Calculated properties

Nb5Al4 [P63/mcm] by r2SCAN meta-GGA → states at the Fermi level 0.52 per eV per atom
ordered Mg0.5Zn0.5 [Pmma] by r2SCAN meta-GGA → reflectance (450 nm) 84 %, reflectance (550 nm) 79 %, reflectance (633 nm) 84 %, reflectance (650 nm) 85 %
KZnPuS3 (potassium zinc plutonium sulfide) [Cmcm] by r2SCAN+rVV10 → effective density of valence states at 300 K 7.6e+19 per cm³, distance to the next valence band of its spin 0.08 eV, distance to the valence top of the other spin 1.75 eV
intermetallic NbPd6Bi [P4/mmm] by r2SCAN meta-GGA → absorption of a small sphere in water (400 to 700 nm) 11 μm²/μm³, absorption of a small sphere in water (700 to 1350 nm) 3.7 μm²/μm³